Formula	Symmetry	Case	Method	Remark	Result
Ca2O8P2Sr	R-3m, rhombohedral	electron carriers	HSE06+SOC	-	Seebeck coefficient α for a doping density of 1e+18/cm³ at 300 K -622 uV/K; Seebeck coefficient α for a doping density of 1e+19/cm³ at 300 K -424 uV/K; Seebeck coefficient α for a doping density of 1e+20/cm³ at 300 K -230 uV/K; Seebeck coefficient α for a doping density of 1e+21/cm³ at 300 K -67 uV/K
CdO4Pd3	Pm-3n, cubic	hole transport	HSE06+SOC	-	Seebeck coefficient α for a doping density of 1e+18/cm³ at 300 K 526 uV/K; Seebeck coefficient α for a doping density of 1e+19/cm³ at 300 K 348 uV/K; Seebeck coefficient α for a doping density of 1e+20/cm³ at 300 K 191 uV/K; Seebeck coefficient α for a doping density of 1e+21/cm³ at 300 K 111 uV/K
MgSiO3	Pbca	holes	HSE06	The holes are so heavy that they may hop rather than move in bands, which the calculation assumes	Seebeck coefficient α for a doping density of 1e+18/cm³ at 300 K 724 uV/K; Seebeck coefficient α for a doping density of 1e+19/cm³ at 300 K 526 uV/K; Seebeck coefficient α for a doping density of 1e+20/cm³ at 300 K 328 uV/K; Seebeck coefficient α for a doping density of 1e+21/cm³ at 300 K 133 uV/K
CuC2NH2Br	P-1, triclinic	hole transport	HSE06+SOC	-	Seebeck coefficient α for a doping density of 1e+18/cm³ at 300 K 681 uV/K; Seebeck coefficient α for a doping density of 1e+19/cm³ at 300 K 483 uV/K; Seebeck coefficient α for a doping density of 1e+20/cm³ at 300 K 284 uV/K; Seebeck coefficient α for a doping density of 1e+21/cm³ at 300 K 78 uV/K
BaMg5Si3	Cmcm, orthorhombic	electron carriers	r2SCAN+SOC	The undoped crystal's own electrons and holes change the coefficient by 10 μV/K or more up to 10¹⁹ per cm³ at 300 K, up to 10²⁰ at 600 K and up to 10²⁰ at 900 K, and the second set's often at heavier doping and lower temperature too. Those values, of which some even have their sign reversed, hang on the overlap, and on giving electrons and holes the same relaxation time. r2SCAN can close a real gap. HSE06 gives these bands a gap of 0.07 eV	Seebeck coefficient α for a doping density of 1e+21/cm³ at 300 K -28 uV/K
AlH5Sr	Pbcm, orthorhombic	electron carriers	HSE06+SOC	-	Seebeck coefficient α for a doping density of 1e+21/cm³ at 300 K -23 uV/K
ordered Ba0.5Ca0.5O2	P-1, triclinic	hole transport	HSE06+SOC	-	Seebeck coefficient α for a doping density of 1e+18/cm³ at 300 K 734 uV/K; Seebeck coefficient α for a doping density of 1e+19/cm³ at 300 K 536 uV/K; Seebeck coefficient α for a doping density of 1e+20/cm³ at 300 K 341 uV/K; Seebeck coefficient α for a doping density of 1e+21/cm³ at 300 K 164 uV/K
indium monosulfide	P6_3/mmc, hexagonal	hole transport	r2SCAN+SOC	-	Seebeck coefficient α for a doping density of 1e+21/cm³ at 300 K 32 uV/K
LaNb3O9	P21/m	holes	r2SCAN+SOC	The holes are so heavy that they may hop rather than move in bands, which the calculation assumes	Seebeck coefficient α for a doping density of 1e+21/cm³ at 300 K 196 uV/K
BiIn3S6	P2_1/m, monoclinic	hole transport	r2SCAN+SOC	-	Seebeck coefficient α for a doping density of 1e+21/cm³ at 300 K 49 uV/K
tungsten digermanide	Pnma, orthorhombic	electron carriers	r2SCAN+SOC	The undoped crystal's own electrons and holes change the coefficient by 10 μV/K or more up to 10²⁰ per cm³ at 300 K, up to 10²¹ at 600 K and up to 10²¹ at 900 K, and the second set's often at heavier doping and lower temperature too. Those values, of which some even have their sign reversed, hang on the overlap, and on giving electrons and holes the same relaxation time. HSE06 gives these bands no gap	Seebeck coefficient α for a doping density of 1e+18/cm³ at 300 K 7 uV/K; Seebeck coefficient α for a doping density of 1e+19/cm³ at 300 K 7 uV/K; Seebeck coefficient α for a doping density of 1e+20/cm³ at 300 K 5 uV/K
C11H9CuIN3O	P-1, triclinic	electron carriers	HSE06+SOC	-	Seebeck coefficient α for a doping density of 1e+21/cm³ at 300 K -72 uV/K